Calculated properties

We ran r2SCAN+rVV10 on Co substituting for Al in Ca3Al3Si2NbO14 (P321) (1 in 6) and found that its net spin magnetisation per cell is 4 Bohr magnetons and its largest single-site spin moment (m_max) is 2.947 Bohr magnetons. We ran SevenNet-0 (machine-learned potential) on Co2Pd2Ni5 (C2/m) and found that its atomic volume is 12 A^3/atom. When the (010) surface of ordered Cd0.6Hg0.4Se0.4Te0.6 (Cm, No. 8) (film 6.7 angstroms in thickness) is calculated with HSE06, the surface energy σ is 0.2 J m-2. We ran PBEsol on Y3PdNiCuAl3 (P3, No. 143) and found that its electronic density of states near the Fermi level (within about 0.4 eV) is 0.704 states/eV per atom.